Calculated properties

According to r²SCAN, monoclinic KDy(SO4)2·H2O (space group P2_1/c, no. 14) has a hydrostatic bulk modulus of 37.2 GPa. At the r²SCAN level, tetragonal Zr4CoCu (space group P4/mcc, no. 124) shows a hydrostatic bulk modulus of 110 GPa.